Task: estimate the r2SCAN meta-GGA result for a vanadium dopant on a copper site in cubic copper oxide Cu<sub>2</sub>O (space group Pn-3m) (remark: this charge state isn't settled).
Answer: Bader charge of the V atom in charge state 0 1.06 e

Task: estimate the r2SCAN meta-GGA result for a vanadium dopant on a niobium site in trigonal LiNbO<sub>3</sub>.
Answer: Bader charge of the V atom in charge state -3 1.85 e